Calculated properties

## Ba2Rh5Ge4 in Fmmm, neutral N interstitial, 33-atom cell, from the pure elements
revTPSS results
remark: doubtful: it includes the strain energy of another functional's geometry
formation enthalpy: 0.61 eV

## Hf3Zr6Ti3Fe2Se4 in P31m
DFT (r2SCAN) results
density ρ: 8.317 g/cm³
average nearest-neighbor distance: 2.672 angstrom
cell parameter a: 7.422 angstrom
c lattice constant: 6.922 angstrom
average distance d_avg from Hf to the 2 nearest atoms: 2.555 angstrom
average distance d_avg from Ti to the 2 nearest atoms: 2.794 angstrom

## Mo6Ta5W in Immm, neutral interstitial nitrogen atom (N_i), 24 atoms per supercell, pure elements as reference
PET-OMat-S (machine-learned potential) results
formation enthalpy: -0.82 eV

## Ga4Ir2Sr3 in C2/m, lanthanum dopant on a strontium site (La_Sr) (15-fold site), 1/12 substitution
DFT-PBEsol results
ΔE_sub: -0.74 eV

## Mo3S2Se8W2, bismuth dopant on a molybdenum site (Bi_Mo) (site 3 of 3) in a sheet, 1/6 substitution
DFT-PBEsol results
remark: doubtful
total magnetic moment per cell: 1 Bohr magnetons
maximum local spin moment: 0.441 Bohr magnetons

## Mn3S8Y3 in R-3m, neutral vacant manganese site (Va_Mn) (4-fold site), 28-site supercell
N12 results
remark: not the ground state
mean density of states in a window of roughly ±0.4 eV centred on E_F: 0.255 states/eV per atom
spin polarization around the Fermi energy: 59.15 %
total magnetic moment per cell: 21 Bohr magnetons
maximum local spin moment: 4.055 Bohr magnetons

## Ca4O6Pd in R-3c
hybrid DFT (HSE06) results
theoretical max. energy gap near E_F: 3.719 eV
theoretical energy of the lowest unoccupied state relative to the highest occupied state: 3.719 eV

## WRh3 in Pmmn
r2SCAN+D3(BJ)+SOC results
remark: doubtful: it includes the strain energy of another functional's geometry
enthalpy of formation: -0.26 eV per atom

## wurtzite AlP(11-20) slab, film thickness 15.4 Å
DFT (r2SCAN) results
theoretical bandgap: 2.24 eV
measured: bulk AlP (zincblende, F-43m): band gap 2.42 eV (300 K, indirect)

## InLi2SbSe4 in I-4m2
DFT (r2SCAN) results
cell parameter a: 5.617 angstrom
c lattice constant: 11.33 angstrom
density ρ: 5.263 g/cm³
average nearest-neighbor distance: 2.782 angstrom
minimum interatomic distance: 2.737 angstrom

## O6TaTi2 in P42/mnm
HSEsol results
magnetic moment: 0.11 Bohr magnetons per atom

## IrSi2Ti2 in C2/m, ruthenium dopant on an iridium site (Ru_Ir), 1/6 substitution
r2SCAN+rVV10 results
mean density of states in a window of roughly ±0.4 eV centred on E_F: 0.589 states/eV per atom

## La5O12Pb2 in C2/m
MACE-MPA-0 (machine-learned potential) results
average volume per atom: 16.7 Å^3/atom

## Rh2Ti(010) slab in Pnma, film thickness 8.2 Å
DFT (LDA) results
mean density of states in a window of roughly ±0.2 eV centred on E_F: 0.797 states/eV per atom

## CuGe2Ta in P4/nmm, neutral copper-on-tantalum antisite (Cu_Ta), 32 atoms per supercell, pure elements as reference
hybrid DFT (HSE06) results
remark: doubtful: it includes the strain energy of another functional's geometry
formation enthalpy: 2.32 eV

## C8Nb10ScTa5 in Cm, far configuration
DFT-PBEsol results
remark: doubtful
defect pairing energy (negative when pairing is favourable): 0.024 eV

## Al2CuNi in R3m
MACE-MPA-0 (machine-learned potential) results
bulk modulus: 116 GPa

## ClCuIO2Sr2 in I4mm, neutral vacant oxygen site (Va_O), 35 atoms per supercell, pure elements as reference
DFT-PBEsol results
formation enthalpy: 2.63 eV

## CsHSe in P-1, neutral hydrogen interstitial (H_i), 36-site supercell
DFT (LDA) results
total magnetic moment per cell: 1 Bohr magnetons
maximum local spin moment: 0.334 Bohr magnetons

## TaMoS3Se in P-3m1, neutral Se-on-S antisite (site 3 of 3), 36-atom cell
hybrid DFT (HSE06) results
mean density of states in a window of roughly ±0.4 eV centred on E_F: 0.269 states/eV per atom

## LiS2Sn(10-10) slab in R-3m, film thickness 8.7 Å
optPBE-vdW results
ionization potential (IP): 5.19 eV

## Al8NiZr2 in P4/mmm, neutral zirconium interstitial (Zr_i), 44-site supercell
optB88-vdW results
mean density of states in a window of roughly ±0.4 eV centred on E_F: 0.387 states/eV per atom

## HfNbS8Sn2 in Pm
MACE-MPA-0 (machine-learned potential) results
remark: doubtful: it includes the strain energy of another functional's geometry
enthalpy of formation: -0.79 eV per atom

## Nb5Sn(100) slab in Cmmm, film thickness 6.9 Å
EV93 results
mean density of states in a window of roughly ±0.2 eV centred on E_F: 1.093 states/eV per atom

## Cd7S4Se3 in R3m, neutral vacant cadmium site (Va_Cd) (site 3 of 7), 42 atoms per supercell, pure elements as reference
SevenNet-l3i5 (machine-learned potential) results
formation enthalpy: 3.15 eV

## N5Sc4Zr(010) slab in Immm, film thickness 6.7 Å
DFT (r2SCAN) results
remark: doubtful
E_vac − E_F: 2.21 eV

## N2Nb3(0001) slab in R-3c, film thickness 10.3 Å
hybrid DFT (HSE06) results
remark: doubtful: it includes the strain energy of another functional's geometry
surface energy per unit area: 2.68 J m⁻²

## BaLaMg5Si3 in Imm2
DFT (r2SCAN) results
enthalpy of formation: -0.35 eV per atom

## AlAu5Mn in P4/mmm, neutral vacant manganese site (Va_Mn), 28 atoms per supercell, pure elements as reference
DFT (r2SCAN) results
formation enthalpy: 1.04 eV

## Cd2Mg2S3Se in Cmmm
DFT-PBEsol results
mean density of states in a window of roughly ±0.4 eV centred on E_F: 0.117 states/eV per atom

## 8H-ZnS in P63mc, I substituting for S (site 4 of 4), 3.12% I
PBEsol+D3(BJ) results
remark: doubtful: the moment doesn't fit the electron count, so bands are partly filled on this k-mesh
total magnetic moment per cell: 0.737 Bohr magnetons
maximum local spin moment: 0.093 Bohr magnetons

## FeSeS in P21/c, neutral Fe vacancy, 24-atom cell
DFT (r2SCAN) results
theoretical max. energy gap near E_F: 0.551 eV
theoretical energy of the lowest unoccupied state relative to the highest occupied state: 0.115 eV